Calculated properties

hybrid DFT (HSE06) predicts that tetragonal Ag₂BC₂ (I4/mmm) (in the unit cell of Mg₂BC₂) has a calculated band gap of 0.00 eV.